Simulation summary

- Sn(SH)₃⁻ formation through loss of neutral SH in DEA to gaseous Sn(SH)₄: B2GP-PLYP-D3(BJ)//ωB97X-D3(BJ) (remark: not checked against measurements) thermodynamic threshold energy at 0 K -0.30 eV
- model native oxide of Mo: a-MoO₃, 4.1 OH nm⁻², RuO4 adsorbed, 1.46 nm² cell: HSE06-D3(BJ)//r2SCAN+rVV10 (remark: not checked against measurements; one patch of a glass that a learned potential made) energy change on adsorption of the intact molecule (negative if bound) -0.42 eV
- otherwise H-covered Si(001)-2×1, band of the antisymmetric C-H stretch of CH3 bonded to Si (2 modes per cell) at the reacting site after the step SiH3CH3(g) → SiH2CH3* + H* (at the two atoms of one dimer (bare Ge and bare Ge)), 2.4 nm² cell: r2SCAN+rVV10 (remark: the product may have lower forms) ⟨d⟩ of the stretching bonds 1.093 Å, axial component of the bond's Cartesian interatomic force constant 30.3 eV/Å²
- gas-phase reaction B(iPr)3 → BH(iPr)2 + propene: r2SCAN-D4//PBE0-D3(BJ) (remark: the same calculation in ωB97M-V missed its lab check) enthalpy of activation at 298 K (one step) 122.5 kJ mol⁻¹
- dissociative (e,2e) ionization of gas-phase Mo(PH₃) to Mo⁺ and neutral PH₃: r2SCAN-D4//ωB97X-D3(BJ) (remark: not checked against measurements; a species has a lower, rearranged form) thermodynamic threshold energy at 0 K 7.67 eV
- clean TiN(100) surface, reaction SiMe(NMe2)3 → C7H20N3Si* + H* (by C-H scission, on the surface's metal atoms; SiMe(NMe2)3 = tris(dimethylamino)(methyl)silane), 1.16 nm² cell, gas at 10 Pa: transition-state theory on optB88-vdW//r2SCAN+rVV10 (remark: r2SCAN+rVV10 missed its lab check on sticking probabilities) Arrhenius activation energy at 250 °C, relative to the adsorbed state 1.50 eV, lg(k/s⁻¹) for the reaction starting from the adsorbed state, 250 °C -1.8, log10 of the back-reaction rate constant in s⁻¹ at 250 °C 2.1, decadic logarithm of the reaction probability per incident molecule at 250 °C -12.2
- bare C54-TiSi2(001), reaction HfCp2Cl2 → Hf(C5H5)Cl2* + C5H5* (with further changes of bonds; HfCp2Cl2 = dichlorobis(cyclopentadienyl)hafnium), 1.57 nm² cell, gas at 10 Pa: transition-state theory on r2SCAN+rVV10 (remark: this method missed its lab check on sticking probabilities; a higher saddle may lie on the way; other bonds change too; the adsorbed molecule has a nearly broken bond; the saddle may be that of another motion; the slab has a lower form) log10(r_net / s⁻¹) per site at 150 °C, competing reactions neglected 4.1, log10(r_net / s⁻¹) per site at 250 °C, competing reactions neglected 4.1, log10(r_net / s⁻¹) per site at 350 °C, competing reactions neglected 4.0, log10(r_net / s⁻¹) per site at 450 °C, competing reactions neglected 3.8
- zinc-blende SiGe in F-43m, interstitial Si, an ordered alloy, charge +2, Td symmetry, local vibrational mode: the 2nd highest of 2 found about its light atoms, mostly of atoms other than the defect's Si, 3-fold degenerate, in a phonon gap: r2SCAN (remark: further local modes may be missing) fraction of the mode's kinetic energy on a Ge atom 2.85 Å from the defect's Si atom (2nd largest fraction among 4 such atoms) 0.03, 3rd highest kinetic energy distribution (KED) fraction among the 4 germanium atoms 2.85 Å from the defect's silicon 0.02, squared amplitude of the normalized mass-weighted eigenvector on a Ge atom 2.85 Å from the defect Si, 4th largest of 4 such values 0.02
- gaseous InCl3(NCMe), name: (acetonitrile)trichloroindium: r2SCAN-D4//ωB97X-D3(BJ) (remark: not checked against measurements) vertical ionisation energy (VIE) 9.94 eV, IE_ad 9.57 eV, AEA (anion consists of loosely bound fragments) 2.09 eV, anion vertical detachment energy (anion consists of loosely bound fragments) 3.99 eV
- amorphous oxide with a metal composition of In:Ga:Zn = 1:1:2, O atom (bonded to 2 In and 1 Ga at 1.83 to 2.21 Å), defect-free, quenched sample 6: HSE06 on r2SCAN geometries (remark: such values missed their lab check; a learned potential made the glass) electric quadrupole coupling constant C_Q of the O-17 nucleus 5.90 MHz
- a-Al₂O₃ with a surface OH coverage of 7.2 per nm², MoOCl4 adsorbed on a full inhibitor layer of butylphosphonic acid (bound by BuPO3H2 + OH* → PC4H10O3* + H2O; 5.4 per nm²), less one molecule per cell,, 1.11 nm² cell, gas at 10 Pa: transition-state theory on rev-vdW-DF2//r2SCAN+rVV10 (remark: not checked against measurements; one patch of a glass that a learned potential made; the reference layer relaxed to a lower form; the slab has a lower form; with estimated vibrations) log10 of the equilibrium fractional coverage by the intact molecule at 400 °C, ignoring reactions -7.4
- free-standing (001) slab of polar orthorhombic (Pca21) ZrO₂ with 6 cation layers, polar axis c, 1×2 cell, with 2 × (OH⁻ added on the positive face and H⁺ added on the negative face), doped with 1 Ti for Zr per 53 Å² cell, dopants in the outermost cation layer at the polarization's negative face: r2SCAN+rVV10 (remark: this method missed its lab check) segregation energy, E(Ti at this site) − E(Ti at film center) -0.590 eV per Ti
- tetragonal SnO, W dopant on a Sn site (WSn): DD-RSH-CAM (remark: a further charge may be stable; this method missed its lab check) most positive stable charge 2 e, lowest thermodynamically stable charge state 0.00 e
- aqueous cleavage of the B-N bond of B(OH)2-NHB(NH2)2 (a cluster model of boron nitride) by HF, 3 further explicit waters, etchant at 1 mol/L, an alternative to the lowest path found, associative path: LC-ωPBE-D3(BJ)/SMD//B3LYP-D4 (remark: this method missed its lab check) ΔG‡ at 25 °C (maximum rise in G from the reactants or any prior minimum) 57.3 kJ mol⁻¹
- amorphous HfO₂ surface at a coverage of 6.7 OH per nm², Cl atom (bonded to Ti; accepting 3 H bonds from O; one of 3 alike) of intact adsorbed TiCl4, coverage 0.84 per nm²: PBEsol ΔSCF on r2SCAN+rVV10 geometries (remark: its lab check passed, but had no case like this; one small patch, and a learned potential made the glass; a bond of the surface opens) Cl 2p3/2 XPS peak position on a binding-energy scale zeroed at the adsorbate-free surface's vacuum level and calibrated with one measured line 202.89 eV
- 4H-SiC in P6₃mc, F dopant on a C site (FC), 4H polytype, hexagonal (h) C site, charge +3, no free-carrier scattering, 1e20 defects/cm³, averaged over directions: HSE06 (partly with r2SCAN force constants) + T-matrix and Boltzmann transport (remark: the same calculation in r2SCAN missed its lab check on dopants that give free carriers; the defect's scattering is probably a little low; rough, as a distortion around the defect is nearly unstable) lattice thermal conductivity κL at 300 K including only the force-constant perturbation of the defect 195 W/mK